Relaxed structures from a DFT study of these cases:
- tricarbonyl(trimethylenemethane)ruthenium adsorbed on a full inhibitor layer of 1,3-diisopropylimidazol-2-ylidene (bound by IiPr → IiPr*; 1.3 per nm²) on bare Cu(111)
- the reaction Ru(tmm)(CO)3 → Ru(tmm)(CO)2* + CO* (Ru(tmm)(CO)3 = tricarbonyl(trimethylenemethane)ruthenium) at a full inhibitor layer of 1,3-diisopropylimidazol-2-ylidene (bound by IiPr → IiPr*; 1.3 per nm²) on bare Cu(111)
- the reaction Ru(tmm)(CO)3 → Ru(CO)3* + tmm* (Ru(tmm)(CO)3 = tricarbonyl(trimethylenemethane)ruthenium) at a full inhibitor layer of 1,3-diisopropylimidazol-2-ylidene (bound by IiPr → IiPr*; 1.3 per nm²) on bare Cu(111)
- the reaction [C9H16N2]* + Ru(tmm)(CO)3 → [C9H16N2]Ru(tmm)(CO)2* + CO (Ru(tmm)(CO)3 = tricarbonyl(trimethylenemethane)ruthenium) at a full inhibitor layer of 1,3-diisopropylimidazol-2-ylidene (bound by IiPr → IiPr*; 1.3 per nm²) on bare Cu(111)
- tricarbonyl(trimethylenemethane)ruthenium adsorbed on a full inhibitor layer of 1,3-diisopropylimidazol-2-ylidene (bound by IiPr → IiPr*; 1.3 per nm²), less one molecule per cell, on bare Cu(111)
- the reaction Ru(tmm)(CO)3 → Ru(tmm)(CO)2* + CO* (Ru(tmm)(CO)3 = tricarbonyl(trimethylenemethane)ruthenium) at a full inhibitor layer of 1,3-diisopropylimidazol-2-ylidene (bound by IiPr → IiPr*; 1.3 per nm²), less one molecule per cell, on bare Cu(111)

They can include metastable forms and reference structures, such as a clean host or a free molecule. Learned potentials proposed many of the starting structures, and made any amorphous part.

A slab (C16Cu108H22N2O3Ru), relaxed in r2SCAN+rVV10 with the first 54 atoms held:
152
Lattice="13.0813 0 0 -6.5407 11.3288 0 0 0 25" pbc="T T F"
Cu 2.907 0 6
Cu 7.267 0 6
Cu 11.628 0 6
Cu 0.727 1.259 6
Cu 5.087 1.259 6
Cu 9.448 1.259 6
Cu -1.454 2.518 6
Cu 2.907 2.518 6
Cu 7.267 2.518 6
Cu 0.727 3.776 6
Cu 5.087 3.776 6
Cu 9.448 3.776 6
Cu -1.454 5.035 6
Cu 2.907 5.035 6
Cu 7.267 5.035 6
Cu -3.634 6.294 6
Cu 0.727 6.294 6
Cu 5.087 6.294 6
Cu -1.454 7.553 6
Cu 2.907 7.553 6
Cu 7.267 7.553 6
Cu -3.634 8.811 6
Cu 0.727 8.811 6
Cu 5.087 8.811 6
Cu -5.814 10.07 6
Cu -1.453 10.07 6
Cu 2.907 10.07 6
Cu 1.454 0 8.056
Cu 5.814 0 8.056
Cu 10.174 0 8.056
Cu -0.727 1.259 8.056
Cu 3.634 1.259 8.056
Cu 7.994 1.259 8.056
Cu 1.454 2.518 8.056
Cu 5.814 2.518 8.056
Cu 10.174 2.518 8.056
Cu -0.727 3.776 8.056
Cu 3.634 3.776 8.056
Cu 7.994 3.776 8.056
Cu -2.907 5.035 8.056
Cu 1.454 5.035 8.056
Cu 5.814 5.035 8.056
Cu -0.727 6.294 8.056
Cu 3.634 6.294 8.056
Cu 7.994 6.294 8.056
Cu -2.907 7.553 8.056
Cu 1.454 7.553 8.056
Cu 5.814 7.553 8.056
Cu -5.087 8.811 8.056
Cu -0.727 8.811 8.056
Cu 3.634 8.811 8.056
Cu -2.907 10.07 8.056
Cu 1.454 10.07 8.056
Cu 5.814 10.07 8.056
Cu 8.737 0.011 10.138
Cu 2.181 1.25 10.079
Cu 10.863 1.242 10.118
Cu 6.544 1.25 10.075
Cu -0.003 2.512 10.068
Cu 4.354 2.513 10.085
Cu 2.176 3.768 10.084
Cu 6.541 3.766 10.085
Cu 10.887 3.769 10.086
Cu -0.025 5.026 10.111
Cu 4.351 5.017 10.085
Cu 8.716 5.034 10.116
Cu -2.21 6.286 10.116
Cu 2.17 6.278 10.088
Cu 6.542 6.299 10.115
Cu -0.012 7.538 10.09
Cu 4.35 7.534 10.087
Cu -2.212 8.795 10.111
Cu 2.173 8.801 10.095
Cu 6.545 8.779 10.11
Cu -4.358 10.039 10.111
Cu 0.003 10.052 10.075
Cu 4.349 10.055 10.082
Cu -2.184 11.314 10.082
Cu 6.533 11.316 10.078
Cu 8.744 2.489 10.179
Cu 8.719 7.523 10.201
Cu 11.645 2.48 12.042
Cu 2.907 0.019 12.101
Cu 0.734 1.25 12.086
Cu 5.071 1.265 12.089
Cu 2.893 2.515 12.129
Cu 7.24 2.515 12.109
Cu 0.724 3.763 12.117
Cu 5.059 3.761 12.134
Cu -1.454 5.044 12.143
Cu 2.884 5.017 12.133
Cu 7.208 5.013 12.114
Cu 0.723 6.285 12.133
Cu 5.035 6.26 12.106
Cu 2.876 7.53 12.126
Cu -1.433 7.572 12.116
Cu 0.724 8.8 12.131
Cu 5.046 8.793 12.094
Cu 2.895 10.042 12.135
Cu -1.437 10.074 12.091
Cu 7.244 10.075 12.091
Cu 0.712 11.314 12.07
Cu 5.075 11.29 12.087
Cu 9.422 3.784 12.154
Cu 9.44 6.279 12.337
Cu 7.222 7.522 12.279
Cu -3.619 8.821 12.281
Cu 9.447 1.219 12.568
C -2.801 4.862 13.886
H 7.026 0.652 13.965
H 11.945 1.781 14.017
H 9.855 3.862 14.093
H -1.711 4.759 14.056
C 6.677 7.889 14.318
C -3.727 9.519 14.275
C 9.466 1.2 14.58
Ru 8.601 7.747 14.631
O 5.584 7.977 14.717
O -3.321 10.541 14.682
H 5.593 10.758 14.772
C -3.321 5.786 14.909
H -1.622 7.12 14.909
H 0.583 0.297 14.995
H 7.771 4.95 14.967
C 7.037 0.637 15.067
C 11.927 1.561 15.098
H 5.035 1.383 15.155
H 6.262 2.654 15.176
H 0.957 9.855 15.157
H -0.771 10.241 15.164
C 12.626 0.231 15.33
N 8.403 1.028 15.426
N 10.505 1.449 15.439
H 0.486 2.903 15.357
C 8.444 5.658 15.446
C -2.559 6.884 15.412
C 6.019 1.655 15.545
C 0.207 10.551 15.538
C -0.476 2.704 15.835
H -1.072 3.617 15.8
C -4.815 8.365 16.375
H 6.08 11.299 16.392
H 8.304 5.769 16.515
H -2.56 7.07 16.479
H 5.953 1.682 16.635
H 0.189 10.492 16.63
C 8.772 1.166 16.743
C 10.096 1.429 16.752
H -0.281 2.453 16.88
O -5.043 8.794 17.414
H 8.07 1.067 17.551
H 10.773 1.6 17.57

A slab (C16Cu108H22N2O3Ru), relaxed in r2SCAN+rVV10 with the first 54 atoms held:
152
Lattice="13.0813 0 0 -6.5407 11.3288 0 0 0 25" pbc="T T F"
Cu 2.907 0 6
Cu 7.267 0 6
Cu 11.628 0 6
Cu 0.727 1.259 6
Cu 5.087 1.259 6
Cu 9.448 1.259 6
Cu -1.454 2.518 6
Cu 2.907 2.518 6
Cu 7.267 2.518 6
Cu 0.727 3.776 6
Cu 5.087 3.776 6
Cu 9.448 3.776 6
Cu -1.454 5.035 6
Cu 2.907 5.035 6
Cu 7.267 5.035 6
Cu -3.634 6.294 6
Cu 0.727 6.294 6
Cu 5.087 6.294 6
Cu -1.454 7.553 6
Cu 2.907 7.553 6
Cu 7.267 7.553 6
Cu -3.634 8.811 6
Cu 0.727 8.811 6
Cu 5.087 8.811 6
Cu -5.814 10.07 6
Cu -1.453 10.07 6
Cu 2.907 10.07 6
Cu 1.454 0 8.056
Cu 5.814 0 8.056
Cu 10.174 0 8.056
Cu -0.727 1.259 8.056
Cu 3.634 1.259 8.056
Cu 7.994 1.259 8.056
Cu 1.454 2.518 8.056
Cu 5.814 2.518 8.056
Cu 10.174 2.518 8.056
Cu -0.727 3.776 8.056
Cu 3.634 3.776 8.056
Cu 7.994 3.776 8.056
Cu -2.907 5.035 8.056
Cu 1.454 5.035 8.056
Cu 5.814 5.035 8.056
Cu -0.727 6.294 8.056
Cu 3.634 6.294 8.056
Cu 7.994 6.294 8.056
Cu -2.907 7.553 8.056
Cu 1.454 7.553 8.056
Cu 5.814 7.553 8.056
Cu -5.087 8.811 8.056
Cu -0.727 8.811 8.056
Cu 3.634 8.811 8.056
Cu -2.907 10.07 8.056
Cu 1.454 10.07 8.056
Cu 5.814 10.07 8.056
Cu 8.741 0.014 10.135
Cu 2.17 1.237 10.091
Cu 10.862 1.244 10.129
Cu 6.537 1.256 10.082
Cu 0.001 2.478 10.106
Cu 4.352 2.509 10.085
Cu 2.17 3.758 10.081
Cu 6.541 3.779 10.115
Cu 10.888 3.765 10.082
Cu -0.007 5.018 10.088
Cu 4.355 5.031 10.105
Cu 8.69 5.024 10.107
Cu -2.187 6.285 10.081
Cu 2.177 6.284 10.092
Cu 6.524 6.288 10.113
Cu -0.004 7.536 10.086
Cu 4.364 7.544 10.115
Cu 8.702 7.539 10.089
Cu -2.177 8.795 10.077
Cu 2.178 8.806 10.086
Cu 6.534 8.811 10.132
Cu 4.367 10.033 10.128
Cu -4.375 10.056 10.096
Cu -0.001 10.059 10.075
Cu -2.203 11.314 10.106
Cu 6.529 11.313 10.106
Cu 8.729 2.477 10.152
Cu 5.075 1.246 12.116
Cu 2.9 2.512 12.121
Cu 7.239 2.519 12.135
Cu 11.616 2.51 12.08
Cu 5.066 3.742 12.128
Cu 0.712 3.756 12.121
Cu 9.429 3.783 12.113
Cu -1.455 5.03 12.109
Cu 2.864 5.002 12.105
Cu -3.609 6.272 12.101
Cu 0.71 6.271 12.133
Cu -1.446 7.531 12.133
Cu 2.87 7.545 12.108
Cu -3.596 8.78 12.09
Cu 0.712 8.788 12.113
Cu -1.454 10.044 12.113
Cu 2.888 10.048 12.116
Cu 0.704 11.32 12.061
Cu 5.042 11.325 12.117
Cu 0.715 1.241 12.215
Cu 7.234 5.054 12.209
Cu 5.038 6.244 12.171
Cu 7.3 7.543 12.151
Cu 7.274 10.055 12.195
Cu -3.613 11.309 12.193
Cu 5.097 8.787 12.274
Cu 9.409 1.266 12.581
C -5.026 11.323 13.593
H 11.277 2.932 13.993
H 0.854 11.082 13.97
Ru 5.962 7.248 14.404
H 8.11 5.18 14.455
H -4.169 7.559 14.453
C 9.299 1.381 14.578
C 4.355 6.282 14.614
C 5.217 8.974 14.616
O -5.008 11.256 14.766
O 3.445 5.695 15.02
H 5.799 1.313 15.061
C 11.259 2.913 15.095
C 7.295 5.498 15.099
C 8.082 7.803 15.108
O 4.821 9.958 15.089
H -1.317 10.972 15.086
C 0.818 11.142 15.071
H 0.312 2.697 15.197
H 10.24 4.824 15.206
H -1.077 4.912 15.186
H 0.406 9.046 15.229
H -0.572 1.165 15.264
H 2.131 9.438 15.276
N 8.407 0.774 15.42
N 10.063 2.134 15.428
C 5.987 0.32 15.477
H 6.714 4.699 15.545
C -0.579 2.203 15.593
C -1.93 4.349 15.573
H -4.97 8.788 15.558
C 1.142 9.759 15.607
C 7.426 6.739 15.8
H 5.877 0.362 16.563
C 6.295 7.122 16.581
C 8.62 1.132 16.73
C 9.664 1.988 16.735
H -0.524 2.223 16.685
H -1.911 4.417 16.663
H 1.112 9.737 16.7
H 5.7 6.352 17.056
H 6.295 8.092 17.064
H 8.018 0.753 17.536
H 10.152 2.496 17.546

A slab (C16Cu108H22N2O3Ru), relaxed in r2SCAN+rVV10 with the first 54 atoms held:
152
Lattice="13.0813 0 0 -6.5407 11.3288 0 0 0 25" pbc="T T F"
Cu 2.907 0 6
Cu 7.267 0 6
Cu 11.628 0 6
Cu 0.727 1.259 6
Cu 5.087 1.259 6
Cu 9.448 1.259 6
Cu -1.454 2.518 6
Cu 2.907 2.518 6
Cu 7.267 2.518 6
Cu 0.727 3.776 6
Cu 5.087 3.776 6
Cu 9.448 3.776 6
Cu -1.454 5.035 6
Cu 2.907 5.035 6
Cu 7.267 5.035 6
Cu -3.634 6.294 6
Cu 0.727 6.294 6
Cu 5.087 6.294 6
Cu -1.454 7.553 6
Cu 2.907 7.553 6
Cu 7.267 7.553 6
Cu -3.634 8.811 6
Cu 0.727 8.811 6
Cu 5.087 8.811 6
Cu -5.814 10.07 6
Cu -1.453 10.07 6
Cu 2.907 10.07 6
Cu 1.454 0 8.056
Cu 5.814 0 8.056
Cu 10.174 0 8.056
Cu -0.727 1.259 8.056
Cu 3.634 1.259 8.056
Cu 7.994 1.259 8.056
Cu 1.454 2.518 8.056
Cu 5.814 2.518 8.056
Cu 10.174 2.518 8.056
Cu -0.727 3.776 8.056
Cu 3.634 3.776 8.056
Cu 7.994 3.776 8.056
Cu -2.907 5.035 8.056
Cu 1.454 5.035 8.056
Cu 5.814 5.035 8.056
Cu -0.727 6.294 8.056
Cu 3.634 6.294 8.056
Cu 7.994 6.294 8.056
Cu -2.907 7.553 8.056
Cu 1.454 7.553 8.056
Cu 5.814 7.553 8.056
Cu -5.087 8.811 8.056
Cu -0.727 8.811 8.056
Cu 3.634 8.811 8.056
Cu -2.907 10.07 8.056
Cu 1.454 10.07 8.056
Cu 5.814 10.07 8.056
Cu 8.739 0.01 10.129
Cu 2.179 1.231 10.108
Cu 10.865 1.236 10.128
Cu 6.539 1.256 10.082
Cu -0.009 2.499 10.075
Cu 4.351 2.505 10.09
Cu 2.17 3.758 10.079
Cu 6.541 3.774 10.114
Cu 10.882 3.768 10.081
Cu -0.01 5.023 10.088
Cu 4.357 5.032 10.112
Cu 8.692 5.021 10.105
Cu -2.189 6.285 10.081
Cu 2.175 6.281 10.091
Cu 6.523 6.28 10.114
Cu -0.008 7.536 10.086
Cu 4.364 7.537 10.122
Cu 8.704 7.538 10.085
Cu -2.183 8.796 10.082
Cu 2.179 8.804 10.084
Cu 6.528 8.79 10.104
Cu 4.371 10.029 10.128
Cu -4.366 10.065 10.12
Cu -0.002 10.058 10.075
Cu -2.205 11.315 10.12
Cu 6.53 11.308 10.101
Cu 8.732 2.471 10.157
Cu 0.689 1.252 12.11
Cu 5.093 1.254 12.115
Cu 2.892 2.52 12.12
Cu 7.253 2.515 12.142
Cu 11.609 2.516 12.061
Cu 5.073 3.74 12.128
Cu 0.71 3.763 12.11
Cu 9.431 3.778 12.122
Cu -1.459 5.029 12.117
Cu 2.863 5.004 12.109
Cu -3.612 6.271 12.104
Cu 0.707 6.272 12.135
Cu -1.449 7.528 12.135
Cu 2.868 7.537 12.106
Cu 7.301 7.537 12.133
Cu -3.609 8.774 12.097
Cu 0.717 8.784 12.109
Cu -1.444 10.032 12.11
Cu 2.898 10.041 12.106
Cu 7.249 10.044 12.127
Cu 0.709 11.32 12.06
Cu 5.068 11.314 12.12
Cu 7.243 5.045 12.203
Cu 5.044 6.241 12.197
Cu -3.638 11.311 12.232
Cu 5.094 8.78 12.274
Cu 9.433 1.246 12.572
C 2.683 0.131 14.033
H 11.447 2.731 13.978
H 0.956 10.98 13.963
Ru 6.027 7.286 14.404
H 8.357 5.441 14.488
H -4.163 7.881 14.529
C 9.476 1.182 14.571
C 4.493 6.194 14.576
C 5.173 8.957 14.617
H -0.235 0.945 14.987
O 3.626 5.552 14.996
H 6.069 1.297 15.127
H 0.562 2.527 15.052
C 11.502 2.631 15.075
C 7.505 5.663 15.122
H 0.345 8.948 15.137
O 4.74 9.916 15.113
C 0.954 10.999 15.065
O 2.565 0.209 15.171
C 8.058 8.032 15.172
H 2.099 9.169 15.185
H -1.182 11.006 15.179
H -0.906 4.653 15.262
N 8.639 0.51 15.42
N 10.353 1.794 15.424
C -0.277 1.941 15.434
H 10.419 4.479 15.375
C 6.191 0.289 15.533
H 6.996 4.805 15.546
C 1.149 9.57 15.54
H -5.099 9.006 15.642
C -1.71 4.027 15.657
C 7.494 6.902 15.838
H -0.16 1.843 16.516
H 6.137 0.336 16.623
C 6.313 7.166 16.593
H 1.12 9.499 16.63
C 8.991 0.696 16.735
C 10.073 1.503 16.738
H -1.632 4.02 16.747
H 5.779 6.337 17.042
H 6.207 8.125 17.084
H 8.452 0.241 17.546
H 10.66 1.889 17.551
